DFT results

formula, space group, case, method, calculated bandgap energy [eV]
In0.633Y0.367N, "P63mc, hexagonal", random substitutional alloy, DFT-HSE06, 1.8
CdSn2As2, R-3m, -, r2SCAN+rVV10, 0.0
Cu3AsS2Se2, "I-42m, tetragonal", random substitutional alloy, DFT-HSE06, 0.2
Si2.833Te0.167N4, P63/m, random alloy, DFT-HSE06, 3.1
IrCl6F2, "P21/c, monoclinic", -, r2SCAN+rVV10, 0.4
Ba2Ta11Nb4O32, "R-3, rhombohedral", random substitutional alloy, DFT-HSE06, 0.8
Ga1.5Rh0.5O3, R-3c, random alloy, DFT-HSE06, 3.5
LaYRu2Ga2, P-3m1, -, DFT-r2SCAN, 0.0